First-principles data

the aqueous cleavage of the Si-N bond of SiF3-NHSiH3 (a cluster model of silicon nitride) by water (helped by H2SO4), 3 further explicit waters, etchant at 1 mol/L, its parts already together, associative path
functional: ωB97M-V/SMD//B3LYP-D4
remark: this method missed its lab check; no saddle was found, so a constrained structure stands in for it
ΔG(TS6, Si–N cleavage) vs. separated reactants at 25 °C: 16.4 kJ mol⁻¹